Calculations on Mg8 Pt1 Zn2 in C2/m, monoclinic with r²SCAN yield a Drude plasma frequency of 5.86 eV, a Fermi velocity v$_{F}$ (rms) of 9.41 ×10⁵ m/s, a product of resistivity and mean free path of 14.3 ×10⁻¹⁶ Ω m², a min. plasma freq. of 5.49 eV, a maximum Drude plasma frequency of 6.31 eV and a resistivity scaling figure of merit ρλ for the best axis of 12.1 ×10⁻¹⁶ Ω m².
Calculations on Sc2PdZn in P4/mmm with r²SCAN yield a Drude plasma frequency of 4.90 eV, a Fermi velocity v$_{F}$ (rms) of 5.23 ×10⁵ m/s, a product of resistivity and mean free path of 11.1 ×10⁻¹⁶ Ω m², a min. plasma freq. of 4.54 eV, a maximum Drude plasma frequency of 5.07 eV and a resistivity scaling figure of merit ρλ for the best axis of 10.5 ×10⁻¹⁶ Ω m².
With r²SCAN, we obtain for MoFeIr2 in I4/mmm a Drude plasma frequency of 5.96 eV, a Fermi velocity v$_{F}$ (rms) of 5.64 ×10⁵ m/s, a product of resistivity and mean free path of 8.37 ×10⁻¹⁶ Ω m², a min. plasma freq. of 5.83 eV, a maximum Drude plasma frequency of 6.03 eV and a resistivity scaling figure of merit ρλ for the best axis of 8.12 ×10⁻¹⁶ Ω m².
Calculations on Eu1 Ge4 La1 Pt2 in Amm2, orthorhombic with r²SCAN yield a Drude plasma frequency of 3.20 eV, a Fermi velocity v$_{F}$ (rms) of 3.91 ×10⁵ m/s, a product of resistivity and mean free path of 21.2 ×10⁻¹⁶ Ω m², a min. plasma freq. of 2.00 eV, a maximum Drude plasma frequency of 3.78 eV and a resistivity scaling figure of merit ρλ for the best axis of 15.8 ×10⁻¹⁶ Ω m².
Calculations on Ba2Rh2SnSi in P4mm with r²SCAN+rVV10 yield a Drude plasma frequency of 2.35 eV, a Fermi velocity v$_{F}$ (rms) of 4.00 ×10⁵ m/s, a product of resistivity and mean free path of 36.5 ×10⁻¹⁶ Ω m², a min. plasma freq. of 1.51 eV, a maximum Drude plasma frequency of 2.68 eV and a resistivity scaling figure of merit ρλ for the best axis of 28.7 ×10⁻¹⁶ Ω m².
With r²SCAN, we obtain for Ag1 Ga3 Zn4 in C2/m, monoclinic a Drude plasma frequency of 8.43 eV, a Fermi velocity v$_{F}$ (rms) of 12.8 ×10⁵ m/s, a product of resistivity and mean free path of 9.24 ×10⁻¹⁶ Ω m², a min. plasma freq. of 7.39 eV, a maximum Drude plasma frequency of 9.02 eV and a resistivity scaling figure of merit ρλ for the best axis of 8.24 ×10⁻¹⁶ Ω m².
With r²SCAN, we obtain for Al1 F9 Pb1 Yb2 in P$\bar{1}$, triclinic a Drude plasma frequency of 0.28 eV, a Fermi velocity v$_{F}$ (rms) of 0.16 ×10⁵ m/s, a product of resistivity and mean free path of 179 ×10⁻¹⁶ Ω m², a min. plasma freq. of 0.04 eV, a maximum Drude plasma frequency of 0.40 eV and a resistivity scaling figure of merit ρλ for the best axis of 113 ×10⁻¹⁶ Ω m².
Calculations on Sn3Se3S in Cmcm with r²SCAN+rVV10 yield a Drude plasma frequency of 3.35 eV, a Fermi velocity v$_{F}$ (rms) of 5.25 ×10⁵ m/s, a product of resistivity and mean free path of 25.1 ×10⁻¹⁶ Ω m², a min. plasma freq. of 2.79 eV, a maximum Drude plasma frequency of 4.21 eV and a resistivity scaling figure of merit ρλ for the best axis of 17.1 ×10⁻¹⁶ Ω m².
With r²SCAN, we obtain for Ba5Al5Pb in P-6m2 a Drude plasma frequency of 2.27 eV, a Fermi velocity v$_{F}$ (rms) of 4.86 ×10⁵ m/s, a product of resistivity and mean free path of 51.4 ×10⁻¹⁶ Ω m², a min. plasma freq. of 2.07 eV, a maximum Drude plasma frequency of 2.36 eV and a resistivity scaling figure of merit ρλ for the best axis of 48.4 ×10⁻¹⁶ Ω m².
Calculations on Ge1 La4 S2 Te1 in P2/m, monoclinic with r²SCAN+rVV10 yield a Drude plasma frequency of 3.24 eV, a Fermi velocity v$_{F}$ (rms) of 5.40 ×10⁵ m/s, a product of resistivity and mean free path of 26.7 ×10⁻¹⁶ Ω m², a min. plasma freq. of 2.91 eV, a maximum Drude plasma frequency of 3.63 eV and a resistivity scaling figure of merit ρλ for the best axis of 22.4 ×10⁻¹⁶ Ω m².
Calculations on Pd5Au4Zn in P4/mmm with r²SCAN yield a Drude plasma frequency of 6.17 eV, a Fermi velocity v$_{F}$ (rms) of 7.77 ×10⁵ m/s, a product of resistivity and mean free path of 11.1 ×10⁻¹⁶ Ω m², a min. plasma freq. of 5.47 eV, a maximum Drude plasma frequency of 6.49 eV and a resistivity scaling figure of merit ρλ for the best axis of 9.53 ×10⁻¹⁶ Ω m².
With r²SCAN, we obtain for Hf1 Ni1 Si3 in Cmmm, orthorhombic a Drude plasma frequency of 3.45 eV, a Fermi velocity v$_{F}$ (rms) of 6.25 ×10⁵ m/s, a product of resistivity and mean free path of 27.4 ×10⁻¹⁶ Ω m², a min. plasma freq. of 2.31 eV, a maximum Drude plasma frequency of 4.01 eV and a resistivity scaling figure of merit ρλ for the best axis of 20.5 ×10⁻¹⁶ Ω m².